First-principles data

According to DFT-HSE06, a chlorine atom occupying a selenium lattice site (site 1 of 3) in ordered Cd<sub>0.2</sub>Hg<sub>0.8</sub>Se<sub>0.6</sub>Te<sub>0.4</sub> in C2 (1 in every 9 substituted) (remark: doubtful: it includes the strain energy of another functional's geometry) has a substitution energy E<sub>sub</sub> of 0.14 eV.
According to DFT-HSE06, a lutetium atom occupying a tin lattice site in NaCl-type SnSe (1 in every 16 substituted) (remark: doubtful) has a substitution energy E<sub>sub</sub> of -3.02 eV.
According to DFT-r2SCAN, a cobalt atom occupying a tungsten lattice site in D019 WIr<sub>3</sub> in P6<sub>3</sub>/mmc (1 in every 6 substituted) has a substitution energy E<sub>sub</sub> of 1.28 eV.
According to DFT-HSE06, a barium atom occupying a cesium lattice site (5-fold site) in Cs<sub>3</sub>MnO<sub>3</sub> in P1 (1 in every 12 substituted) has a substitution energy E<sub>sub</sub> of -0.73 eV.
According to DFT-HSE06, Mg substituting for Cr (14-fold site) in Cr in Pm-3n (1 in 32) has a substitution energy E<sub>sub</sub> of 2.83 eV.
At the PET-OMat-S (machine-learned potential) level, a calcium atom occupying an yttrium lattice site (13-fold site) in MgY<sub>2</sub> in P4/mmm (1 in every 16 substituted) shows a substitution energy E<sub>sub</sub> of 0.25 eV.
At the DFT-r2SCAN level, an indium atom occupying a scandium lattice site in Sc<sub>2</sub>BiSe in R-3m (1 in every 14 substituted) shows a substitution energy E<sub>sub</sub> of 2.37 eV.
At the r2SCAN+D3(BJ)-ATM level, Al substituting for Sn in Mg2SnZnO4 in Pm (1 in 4) shows a substitution energy E<sub>sub</sub> of -3.84 eV.